{"compound": "Co2FeMn", "space_group": "I-4m2, no. 119", "method": "DFT (PBE)", "remark": "not the ground state", "net magnetic moment [μB per atom]": 0.97}
{"compound": "VCeO3", "space_group": "Pm-3m, no. 221", "method": "DFT (LDA)", "remark": "doubtful", "net magnetic moment [μB per atom]": 0.25}